Computed values

* CuSnO2 [P4mm]: LDA+U (remark: doubtful) N(E) within ~0.2 eV of E$_{F}$ 0.432 states/eV per atom, Fermi velocity averaged over the Fermi surface 3.296 10⁵ m/s
* PtS-type PtO: hybrid DFT (HSE06) calculated band-gap energy 1.0 eV [experiment: PtO (phase not stated): band gap 1.3 eV (anodic passive film on the metal)]
* Ni$_{2}$LaGe$_{2}$ [No. 139]: DFT (r2SCAN) heat of formation -0.7 eV per atom
* MgLa2TiO6 [R-3], (11-20) surface, 5.6 Å film: DFT (PBEsol) γ$_{surf}$ 1.0 J/m^2
* ordered Mg$_{0.5}$Zn$_{0.5}$O [No. 123], nitrogen-on-oxygen substitution (next to 4 Mg and 2 Zn), substituted fraction x = 1/16: DFT (PBEsol) (remark: doubtful) substitutional energy 5.1 eV
* A15 SnNb$_{3}$ [No. 223], bismuth-on-tin substitution, substituted fraction x = 1/8: DFT (PBEsol) a-axis length 5.266 Å, avg. dopant–NN distance (12 neighbors) 2.973 Å, per-atom volume change ΔV/V$_{0}$ 0.404 %
* Rh [No. 225], (111)-oriented surface, 8.9 Å thick layer: SevenNet-l3i5 (machine-learned potential) γ$_{surf}$ 1.6 J/m^2
* PbSnSSe [R3m], (11-20) surface, 8.4 Å film: DFT (PBEsol) γ$_{surf}$ 0.3 J/m^2
* MnP-type PtGe [Pnma], (010) surface, 7.4 Å film: DFT (PBE) work function φ 4.8 eV
* Al$_{4}$ZnNi [No. 97], cadmium-on-zinc substitution, substituted fraction x = 1/4: PET-MAD-S 1.6 (machine-learned potential) substitutional energy 1.5 eV
* Zn2SeTe [P3m1]: DFT (PBEsol) G$_{H}$ 25.24 GPa, isotropic Young's modulus in the Voigt–Reuss–Hill (VRH) scheme 65.81 GPa, elastic stiffness c11 91.25 GPa, elastic stiffness c12 41.31 GPa, elastic stiffness c13 31.98 GPa, elastic stiffness c33 110.5 GPa
* Nb$_{2}$HfCN$_{2}$ [No. 164], neutral hafnium monovacancy, cell size N$_{atoms}$ = 24: DFT (PBEsol) N(E) within ~0.4 eV of E$_{F}$ 0.287 states/eV per atom
* BiMn [No. 194], antimony-on-bismuth substitution, with 12.5% antimony: DFT-LDA (remark: doubtful) N(E) within ~0.4 eV of E$_{F}$ 0.936 states/eV per atom, spin polarization near the Fermi level -32.52 %
* ordered Mg$_{0.25}$Cd$_{0.25}$Zn$_{0.5}$Se$_{0.25}$S$_{0.75}$ [No. 8]: DFT (PBEsol) atomic volume 22 Å³ per atom
* SiWO4 [Cmmm]: DFT-LDA (remark: doubtful: it includes the strain energy of another functional's geometry) heat of formation -2.7 eV per atom
* ZnAgMg$_{2}$ [No. 225], (110)-oriented surface, 14.1 Å thick layer: PBE+D3(BJ) work function φ 4.0 eV
* Hg2As3I [C2/c], (001) surface, 16.6 Å film: MS2 work function φ 4.4 eV
* ordered BeSi$_{0.5}$Ge$_{0.5}$As$_{2}$ [No. 82], neutral arsenic monovacancy, cell size N$_{atoms}$ = 32: hybrid DFT (HSE06) calculated widest gap in the density of states around E$_{F}$ 0.390 eV, calculated E$_{gap}$ (HOMO-LUMO) 0.235 eV, largest atomic spin magnetic moment 0.154 μ_B
* chalcopyrite InCuTe$_{2}$, (110)-oriented surface, 8.9 Å thick layer: DFT (r2SCAN) E$_{vac}$ − E$_{VBM}$ 4.9 eV
* In$_{2}$BiSbTe$_{6}$, atomically thin sheet: DFT (PBE) (remark: doubtful) electron affinity χ 5.1 eV
* Sn$_{4}$SiCGe$_{4}$ [No. 44]: DFT (PBEsol) atomic volume 24 Å³ per atom
* Fe2PtPd [Pmmm], (110) surface, 6.5 Å film: DFT (PBEsol) (remark: doubtful: differences from other cells or methods may come from unequal k-meshes, smearings or other settings) largest atomic spin magnetic moment 3.064 μ_B
* WGeSi [No. 107], (100)-oriented surface, 9.9 Å thick layer: WC (remark: doubtful: it includes the strain energy of another functional's geometry) γ$_{surf}$ 2.5 J/m^2
* Sr$_{2}$K$_{5}$Sb$_{3}$ [No. 69], rubidium-on-potassium substitution (12-fold site), substituted fraction x = 1/15: DFT (PBE) calculated widest gap in the density of states around E$_{F}$ 0.447 eV, calculated E$_{gap}$ (HOMO-LUMO) 0.447 eV
* NbMnLiO$_{4}$ [No. 95]: hybrid DFT (HSE06) calculated widest gap in the density of states around E$_{F}$ 3.655 eV, calculated E$_{gap}$ (HOMO-LUMO) 3.655 eV, largest atomic spin magnetic moment 4.547 μ_B
* CdZnSeTe [R3m], (11-20) surface, 8.8 Å film: WC γ$_{surf}$ 0.4 J/m^2
* ordered MoSSe$_{0.5}$Te$_{0.5}$ [No. 156], neutral selenium monovacancy (site 2 of 2), 36-site supercell, all Δμ = 0 relative to the elemental phases: rVV10 formation energy E$_{f}$ 2.7 eV
* BP, film with its surfaces parallel to the (110) planes, ca. 10 Å thick, outermost phosphorus exchanged for arsenic: DFT (PBE) electron affinity χ 4.7 eV
* beta-SiC, (110)-oriented surface, H-terminated 6.2 Å slab: DFT (PBEsol) electron affinity χ 2.8 eV
* Sn$_{2}$Cu$_{3}$Ag$_{3}$ [No. 25], cadmium-on-silver substitution (site 1 of 2), -0.75% biaxial strain in the (100) plane (indexed on the ordered cell), 16.7% Cd doping: DFT (PBE) N(E) within ~0.4 eV of E$_{F}$ 0.241 states/eV per atom
* NbW$_{2}$S$_{4}$Se$_{2}$ [No. 8], chlorine-on-sulfur substitution (site 3 of 4), with 8.33% chlorine: DFT-LDA N(E) within ~0.4 eV of E$_{F}$ 0.228 states/eV per atom
* Mo$_{2}$CuLi$_{2}$O$_{8}$ [No. 2]: DFT (PBE) CBM effective mass 1.54 m_0